First-principles data

Within DD-RSH-CAM, interstitial Pt in GaAl3P4 (space group P-43m) (an ordered alloy) is found to have a Pt–P nearest-neighbour bond length for charge +2 of 2.16 Å, a Pt–P nearest-neighbour bond length for charge +1 of 2.24 Å and a Pt–P nearest-neighbour bond length for charge 0 of 2.48 Å.